At the r2SCAN+SOC level, a neutral Zn vacancy defect (Vac_{Zn}) (site 5 of 6) in rhombohedral MgZn6Te7 (#160) (42-atom cell, chemical potentials of the pure elements) (remark: doubtful: it includes the strain energy of another functional's geometry) shows a defect formation energy of 2.47 eV.
At the r2SCAN level, an In dopant on a Sb site (In_{Sb}) in monoclinic BaSbAs2 (#12) (1 in every 8 substituted) shows a density of states within about 0.4 eV of the Fermi level of 0.172 states/eV per atom.
At the rev-vdW-DF2 level, a Ti dopant on a Hf site (Ti_{Hf}) in trigonal HfZrSn (#157) (1 in every 9 substituted) shows a density of states within about 0.4 eV of the Fermi level of 0.654 states/eV per atom.
At the r2SCAN level, a Cd dopant on an Ag site (Cd_{Ag}) in triclinic Mg13Ag2 (#2) (1 in every 6 substituted) (remark: doubtful: the k-mesh, or the interpolation on it, may be too coarse) shows a substitution energy of 0.28 eV.
According to MACE-MPA-0 (machine-learned potential), monoclinic ScInGa2Al3N7 (#8) has a transverse speed of sound in a polycrystal of 4.054 km/s and an elastic Debye temperature of 586.3 K.
According to MACE-MPA-0 (machine-learned potential), a neutral In vacancy defect (Vac_{In}) (site 1 of 2) in orthorhombic In3GaTe4 (#65) (32-atom cell, chemical potentials of the pure elements) has a defect formation energy of 0.42 eV.
Measurements on SiO2 (amorphous) find an electron affinity of 0.9 eV (300 K, approximate). According to PBEsol, α-cristobalite SiO2(001) (#92) (d_slab = 8.8 Å) has an electron affinity of 4.41 eV.
At the r2SCAN level, rhombohedral Pd6AuIn8(11-20) (#148) (d_slab = 7.8 Å) shows a mean distance to the nearest neighbour of 2.682 Å, a distance between the film's outermost nuclei of 6.612 Å and a shortest distance between two atoms of 2.607 Å.
According to r2SCAN+rVV10, a sheet of Hf3TiS4Se4 (Cm) (2 layers) has a mean electron mass of 0.52 electron masses.
According to SevenNet-l3i5 (machine-learned potential), orthorhombic Ba3SrO8 (#69) has a highest zone-centre vibration of the computed cell of 876.3 cm⁻¹.
At the rev-vdW-DF2 level, tetragonal YScN2(001) (#141) (d_slab = 13.9 Å) (remark: doubtful: it includes the strain energy of another functional's geometry) shows a surface energy of 1.29 J/m².
At the r2SCAN level, MnP-type NiSi(001) (#62) (d_slab = 11.0 Å) shows a density of states within about 0.2 eV of the Fermi level of 0.367 states/eV per atom.
At the GW (G0W0@HSE06) level, B2AsP (P-4m2) shows an onset of strong absorption (10 per μm) of 4.413 eV, a reflectance at 589 nm of 24.73 %, a refractive index at 589 nm of 2.978, an extinction coefficient at 589 nm of 0.000, a refractive index at 193 nm of 4.775 and an extinction coefficient at 193 nm of 1.781.
According to HSE06, orthorhombic Ti5Ge(010) (#65) (d_slab = 12.7 Å) (remark: doubtful: it includes the strain energy of another functional's geometry) has a surface energy of 2.24 J/m².
According to RS-DDH, tetragonal GaAlN2 (#129) has a calculated widest gap near the Fermi level of 3.536 eV and a calculated gap between filled and empty levels of 3.536 eV.
According to r2SCAN, tetragonal Mo5Al3(001) (#140) (d_slab = 11.1 Å) has a mean distance to the nearest neighbour of 2.558 Å, a distance between the film's outermost nuclei of 9.505 Å and a shortest distance between two atoms of 2.491 Å.
At the HSE06 level, monoclinic WIrRh(010) (#11) (d_slab = 8.7 Å) shows a density of states within about 0.2 eV of the Fermi level of 0.678 states/eV per atom.
At the r2SCAN level, monoclinic TiGeN2O(010) (#9) (d_slab = 9.0 Å) shows an ionization potential of 5.39 eV.
At the HSE06 level, monoclinic La6Sc3Pd2Ir10Sb9 (#3) (far configuration) (remark: doubtful: it includes the strain energy of another functional's geometry) shows an interaction energy of the pair (negative for attraction) of 0.069 eV.
At the HSE06 level, a neutral P-on-S antisite (P_{S}) in tetragonal UPS (#129) (24 atoms/cell) shows a density of states within about 0.4 eV of the Fermi level of 0.302 states/eV per atom, a spin polarisation near the Fermi level of 34.12 %, a net spin moment of the cell of 17.01 μB and a largest spin moment on one atom of 2.206 μB.
According to r2SCAN+D3(BJ), a Sn dopant on an As site (Sn_{As}) (site 6 of 6) in trigonal GaAl3B2As6 (#156) (1 in every 18 substituted) has a calculated gap between filled and empty levels of 0.000 eV.
At the r2SCAN+rVV10 level, the (111) surface of La2NiGa6 (Fm-3m) (15.3 Å film) shows a work function of 4.00 eV.
At the r2SCAN+SOC level, YHfN2 (R-3m) shows an energy of formation of -1.99 eV per atom.
According to LDA, tetragonal PdTi2Ge2(100) (#127) (d_slab = 12.8 Å) has a work function of 3.96 eV.